We ran DFT-LDA on rhombohedral GePbCSn (R3m) and found that its heat of formation is 0.85 eV per atom. We ran PET-OMAD-S+D3(BJ) (machine-learned potential) on orthorhombic Cs2Au2I3Cl3 (Fmm2) and found that its heat of formation is -1.06 eV per atom. We ran r2SCAN+rVV10 on tetragonal BaPbTi2O6 (P4/mmm) and found that its heat of formation is -3.04 eV per atom. We ran DFT (PBE) on ilmenite-type MgSiO3 and found that its heat of formation is -2.68 eV per atom. When MgSiO3 (R-3) is measured, the formation enthalpy is -1509 kJ/mol (akimotoite, 298 K). We ran r2SCAN+D3(BJ) on trigonal PbSn5C6 (P3m1) (remark: doubtful: it includes the strain energy of another functional's geometry) and found that its heat of formation is 0.80 eV per atom. We ran PET-MAD-S 1.6 (machine-learned potential) on RbSrBi (Imm2) and found that its heat of formation is -0.63 eV per atom. We ran DFT (PBE) on orthorhombic TiNbO4 (Cmmm) and found that its heat of formation is -2.79 eV per atom. When monoclinic NbPtSe4 (P2/m) is calculated with DFT (PBE) (remark: doubtful: it includes the strain energy of another functional's geometry), the heat of formation is -0.45 eV per atom. We ran r2SCAN meta-GGA on orthorhombic NbAg (Pmma) and found that its heat of formation is 0.29 eV per atom. We ran r2SCAN meta-GGA on hexagonal ordered Ta0.5Nb0.5C (P-6) and found that its heat of formation is -0.23 eV per atom. We ran PBE+U on orthorhombic Ba2GdInSe5 (Cmc21) and found that its heat of formation is -1.90 eV per atom. We ran PBE+D3(BJ) on trigonal ordered Mo0.5W0.5S2 (P-3m1) and found that its heat of formation is -0.99 eV per atom.